Computed values

compound & system & theory & result \\
\hline
pristine freestanding hexagonal SiO$_2$ bilayer with one CO molecule on it & at the bottom of the physisorption potential well & r²SCAN+rVV10 & O-C bond length in the molecule 1.136 Å; largest shift in position of a sheet atom 0.01 angstrom; total spin magnetic moment 0.00 Bohr magnetons \\
one CO molecule on freestanding O-doped porous graphene (pore of one missing six-atom ring, 6 substitutional O atoms at the rim) & saddle-point configuration for penetration & r²SCAN+rVV10 & O-C bond length in the molecule 1.133 Å; guest-induced pore widening (mean lateral shift of the nearest atoms away from the guest) 0.01 angstrom; largest shift in position of a sheet atom 0.01 angstrom; sheet distortion energy ΔE$_{dist}$ 0.00 eV; total spin magnetic moment 0.00 Bohr magnetons \\